{"formula": "Cs₂RbAsF₆(110)", "sg": "Fm3̄m", "case": "t_film = 13.3 Å", "xc": "hybrid DFT (HSE06)", "calculated lowest direct band-gap energy E_dir [eV]": 5.177}
{"formula": "Ta₄WC₅", "sg": "C2/m", "xc": "vdW-DF3-opt2", "remark": "doubtful: it includes the strain energy of another functional's geometry", "ΔE_f [eV/atom]": -0.5}
{"formula": "Ga8P5As3", "sg": "R3m", "case": "neutral Ga-on-P antisite (site 2 of 5), 48-atom cell", "xc": "r2SCAN+D4", "remark": "doubtful: the moment doesn't fit the electron count, so bands are partly filled on this k-mesh", "total spin moment per cell [μ_B]": 0.994, "largest atomic spin magnetic moment [μ_B]": 0.139}
{"formula": "Mg₂MnPd₃(101̄0)", "sg": "P3̄m1", "case": "t_film = 3.8 Å", "xc": "DFT (r2SCAN)", "remark": "not the ground state", "spin polarisation of the electronic states near the Fermi level [%]": -8.66}
{"formula": "NaGaTe₂", "sg": "I4̄2d", "case": "Bi_Te, substituted fraction x = 1/16", "xc": "DFT (LDA)", "remark": "doubtful: it includes the strain energy of another functional's geometry", "substitution energy E_sub [eV]": 1.7}
{"formula": "NaAlPO4F", "sg": "C2/c", "case": "Si substituting for P, 1 in 4", "xc": "hybrid DFT (HSE06)", "calculated maximum gap around the Fermi energy [eV]": 6.038, "calculated E_gap (HOMO-LUMO) [eV]": 1.546, "total spin moment per cell [μ_B]": 1, "largest atomic spin magnetic moment [μ_B]": 0.380}
{"formula": "SrRhPdP₂", "sg": "I4̄m2", "xc": "hybrid DFT (HSE06)", "remark": "doubtful: it includes the strain energy of another functional's geometry", "ΔE_f [eV/atom]": -0.9}
{"formula": "Pt₅Ag", "sg": "P4/mmm", "xc": "hybrid DFT (HSE06)", "DOS within ~0.4 eV of E_F [states/eV per atom]": 0.882}
{"formula": "chalcopyrite BeSiN2", "sg": "I-42d", "xc": "DFT-PBEsol", "m_e* [m_0]": 0.35}
{"formula": "Fe₈Ir", "sg": "I4/mmm", "xc": "vdW-DF-C09", "total magnetic moment per atom [μ_B/atom]": 2.3}
{"formula": "Sc4CoNi3", "sg": "P4/mmm", "case": "(110) surface, 6.6 Å film", "xc": "DFT (r2SCAN)", "remark": "doubtful", "WF [eV]": 3.7}
{"formula": "RaHfS₃", "sg": "Amm2", "case": "Sᵢ×, 30-atom supercell, referenced to the pure elements", "xc": "SCAN+rVV10", "remark": "doubtful: it includes the strain energy of another functional's geometry", "energy of formation [eV]": 3.5}
{"formula": "Al₅P₃As₂", "sg": "C2", "xc": "DFT-PBEsol", "ΔE_f [eV/atom]": -0.5}
{"formula": "Cs₃Ag₂I", "sg": "C2/c", "xc": "SevenNet-l3i5 (machine-learned potential)", "highest Gamma-point phonon wavenumber of the calculated cell [cm⁻¹]": 70.84}
{"formula": "LaRh4Ge2", "sg": "P42/mnm", "xc": "BEEF-vdW", "remark": "doubtful: it includes the strain energy of another functional's geometry", "ΔE_f [eV/atom]": -0.7}
{"formula": "Ta4FePt", "sg": "P4/mcc", "case": "(101) surface, 5.9 Å film", "xc": "hybrid DFT (HSE06)", "DOS within ~0.2 eV of E_F [states/eV per atom]": 0.683}
{"formula": "VMo", "sg": "Pmmn", "xc": "r2SCAN-L", "remark": "doubtful: it includes the strain energy of another functional's geometry", "ΔE_f [eV/atom]": -0.1}
{"formula": "MgCd3Hg3S7", "sg": "Cm", "xc": "PET-OMat-S (machine-learned potential)", "ΔE_f [eV/atom]": -0.5}
{"formula": "Cd3Hg2SeTe4", "sg": "Imm2", "xc": "hybrid DFT (HSE06)", "calculated lowest direct band-gap energy E_dir [eV]": 0.739}
{"formula": "Ti₂ZrMoTe₈", "sg": "P2/m", "xc": "DFT (r2SCAN)", "remark": "not the ground state", "total magnetic moment per atom [μ_B/atom]": 0.2}
{"formula": "CoTi₂Se₄", "case": "(110)-oriented slab, roughly 10 angstroms thick", "xc": "DFT (r2SCAN)", "DOS within ~0.2 eV of E_F [states/eV per atom]": 0.403, "spin polarisation of the electronic states near the Fermi level [%]": -17.79, "largest atomic spin magnetic moment [μ_B]": 1.522}
{"formula": "Cu₂CdSnS₂Se₂", "sg": "Fmm2", "case": "Pb_Sn, substituted fraction x = 1/4", "xc": "optB86b-vdW", "remark": "doubtful: it includes the strain energy of another functional's geometry", "substitution energy E_sub [eV]": 0.8}
{"formula": "Hf₆GaBi₂(101̄0)", "sg": "P6̄2m", "case": "t_film = 13.1 Å", "xc": "TASK", "DOS within ~0.2 eV of E_F [states/eV per atom]": 0.697}
{"formula": "KNO₂(001)", "sg": "P2₁/c", "case": "t_film = 13.4 Å", "xc": "MACE-MPA-0 (machine-learned potential)", "specific surface energy [J/m²]": 0.1}